Computed values

Calculations on trigonal ordered Ga1.5Al0.5NAs [P3m1] (P = 7.5 GPa) with PBE yield a change in volume of -7.192 %. With PBEsol, we obtain for rhombohedral Zr3Mo3GaSn [R3] (P = 3 GPa) a change in volume of -1.803 %. With PBE+D3(BJ), we obtain for rhombohedral ScB5N6 [R32] (P = 1.5 GPa) a change in volume of -3.682 %. Calculations on trigonal ordered Sn0.75Si1.25GeC [P3m1] (P = 5 GPa) with r²SCAN yield a change in volume of -4.485 %. Calculations on tetragonal Sr2RuSnO6 [I4/m] (P = 5 GPa) with PBEsol yield a change in volume of -2.838 %. Calculations on tetragonal BaZrO2Se [P4/mmm] (P = 2.5 GPa) with PBEsol yield a change in volume of -2.278 %. With PBE+D3(BJ), we obtain for hexagonal AlB7P8 [P-6m2] (P = 4 GPa) a change in volume of -9.013 %. Calculations on rhombohedral YInSc2O6 [R32] (P = 4 GPa) with PBEsol yield a change in volume of -2.449 %. Calculations on trigonal PdTe2 [P-3m1] (P = 6 GPa) with r²SCAN yield a change in volume of -8.237 %. Calculations on rhombohedral ordered Hg0.5Zn0.5S0.5Te0.5 [R3m] (P = 2 GPa) with PBE yield a change in volume of -3.807 %. With LDA, we obtain for Cd3SeTe2 [P3m1] (at 4.5 GPa) a change in volume of -7.350 %. With PBEsol, we obtain for trigonal LaScO3 [P3m1] (P = 6 GPa) a change in volume of -4.271 %. With PBE, we obtain for B82 Ni2In (P = 6 GPa) a change in volume of -3.938 %. With LDA, we obtain for hexagonal TiTaN2 [P-6m2] (P = 4 GPa) a change in volume of -1.139 %. Calculations on tetragonal Cs2PbSnI6 [P4/m] (P = 4 GPa) with LDA yield a change in volume of -13.02 %. With PBE, we obtain for tetragonal Bi [P4/nmm] (P = 4.5 GPa) a change in volume of -10.12 %. With LDA, we obtain for tetragonal ZrWO5 [I4mm] (P = 2.5 GPa) a change in volume of -1.836 %. With PBE, we obtain for tetragonal CuPt [P4/mmm] (P = 3 GPa) a change in volume of -1.515 %. Calculations on rhombohedral Zn3InAlO6 [R3m] (P = 5 GPa) with PBEsol yield a change in volume of -3.218 %. Calculations on rhombohedral HfZr2Nb2N5 [R3m] (P = 12 GPa) with r²SCAN yield a change in volume of -3.786 %. With PBE, we obtain for CuPt-ordered GaAlAs2 [R3m] (at 0.5 GPa) a change in volume of -0.762 %. Calculations on In6AlP3Sb4 [R3m] (at 1 GPa) with PBEsol yield a change in volume of -1.821 %. With r²SCAN, we obtain for Au4SnSb [R3] (at 6 GPa) a change in volume of -5.373 %. Calculations on paraelectric LiNbO3 (P = 6 GPa) with PBEsol yield a change in volume of -3.548 %.